{"compound": "AsBBaIr2", "space_group": "I4mm, tetragonal", "system": "(100) surface plane, 7.9 Å film", "method": "PBEsol", "work function Φ [eV]": 3.89}
{"compound": "Fe2Al", "system": "(0001) film, about 10 Å thick ({111} on the underlying cubic axes), with Co for the outermost Fe", "method": "optB86b-vdW", "theoretical VBM–CBM gap [eV]": 0.00}
{"compound": "Cd2HgMgTe4", "system": "(11-20)-oriented film, about 9 Å thick, with S for the outermost Te", "method": "HSEsol", "theoretical VBM–CBM gap [eV]": 1.67}
{"compound": "triclinic BiO4Ta", "system": "Zr incorporated on the Bi sublattice (site 2 of 2), 1 in 4", "method": "r2SCAN+D3(BJ)-ATM", "ΔE_sub [eV]": -4.23}
{"compound": "BaCuSn2", "space_group": "Cmcm, orthorhombic", "system": "(001) surface plane, 4.6 Å film", "method": "vdW-DF-C09", "surface energy γ [J m-2]": 0.95}
{"compound": "TaRh4Al5", "space_group": "P4/mmm", "system": "(110) surface, 8.3 Å film", "method": "r2SCAN+SOC", "work function Φ [eV]": 4.67}
{"compound": "Ca3GaZn2", "space_group": "P4/mmm, tetragonal", "system": "(110) surface plane, 5.1 Å film", "method": "N12", "remark": "doubtful", "DOS within ~0.2 eV of E_F [states/eV per atom]": 0.761}
{"compound": "CCaLa2Sn", "space_group": "P2/m, monoclinic", "system": "In incorporated on the Sn sublattice, 1 in 6", "method": "MS-PBEl", "DOS within ~0.4 eV of E_F [states/eV per atom]": 0.480}
{"compound": "AuNi2Sn4", "space_group": "R-3m, rhombohedral", "system": "Zn incorporated on the Au sublattice, 1 in 4", "method": "PBEsol", "DOS within ~0.4 eV of E_F [states/eV per atom]": 0.387}
{"compound": "CdN2Si", "space_group": "Pna21, orthorhombic", "method": "HSE06", "unit cell dimension a [Å]": 5.383, "b-axis lattice constant [Å]": 6.692, "lattice constant c [Å]": 5.242, "density [g/cm^3]": 5.928, "mean nearest-neighbour (NN) spacing [Å]": 1.869, "separation of the closest pair of atoms [Å]": 1.735}
{"compound": "KRhSe2", "space_group": "P-3m1, trigonal", "system": "(11-20) surface plane, 9.6 Å film", "method": "HSEsol", "theoretical E_g (direct) [eV]": 1.011}
{"compound": "TaWSSe3", "space_group": "P-3m1", "system": "Sb substituting for Se (site 2 of 3), 1 in 18", "method": "MS-PBEl", "remark": "doubtful: it includes the strain energy of another functional's geometry", "ΔE_sub [eV]": 1.86}
{"compound": "MgC5P2H16O9Cl2", "space_group": "P-1, triclinic", "system": "neutral missing O atom (site 1 of 9), 70-atom cell, from the pure elements", "method": "LDA", "remark": "doubtful: it includes the strain energy of another functional's geometry", "defect formation enthalpy ΔH_f [eV]": 4.04}
{"compound": "GeO", "system": "two-dimensional structure", "method": "r2SCAN+SOC", "ionization potential [eV]": 6.06}
{"compound": "Be2CaN2", "space_group": "I4/mcm, tetragonal", "system": "(100) surface plane, 5.5 Å film", "method": "PBEsol", "ionization potential [eV]": 4.80}
{"compound": "Mg2PbSe2Te", "space_group": "Cmc21, orthorhombic", "method": "DD-RSH-CAM", "theoretical VBM–CBM gap [eV]": 2.57}
{"compound": "Al5Ni4Ru", "space_group": "P4/mmm, tetragonal", "system": "Cd incorporated on the Al sublattice (site 3 of 3), 1 in 20", "method": "PET-MAD-S 1.6 (machine-learned potential)", "ΔE_sub [eV]": 1.70}
{"compound": "Pt4Se8Te2Ti", "space_group": "P3m1, trigonal", "method": "r2SCAN+D3(BJ)", "unit cell dimension a [Å]": 3.763, "lattice constant c [Å]": 27.27}
{"compound": "N3Ti2Zr", "space_group": "P-3m1, trigonal", "method": "mBEEF", "DOS within ~0.4 eV of E_F [states/eV per atom]": 0.385}
{"compound": "AlLaLi2O4", "space_group": "I-42m, tetragonal", "system": "Zn incorporated on the Li sublattice, 1 in 8", "method": "SevenNet-l3i5 (machine-learned potential)", "ΔE_sub [eV]": 3.56}
{"compound": "CuGaY2", "system": "(110)-oriented film, about 7 Å thick, with Al for the outermost Ga", "method": "PBEsol", "mean nearest-neighbour (NN) spacing [Å]": 2.932, "geometric thickness (center to center of the outermost atoms) [Å]": 5.306, "distance from a substituted site to the nearest host atom in the film [Å]": 3.035}
{"compound": "Cr2Mn", "system": "(0001) film, about 12 Å thick ({111} on the underlying cubic axes)", "method": "PBEsol", "work function Φ [eV]": 4.09}
{"compound": "GaPt3", "space_group": "I4/mcm, tetragonal", "system": "(101) surface plane, 6.7 Å film", "method": "HSE06", "theoretical VBM–CBM gap [eV]": 0.00}
{"compound": "CuFeNb3", "space_group": "Fmmm, orthorhombic", "method": "GAM", "remark": "doubtful: it includes the strain energy of another functional's geometry", "formation enthalpy [eV per atom]": 0.36}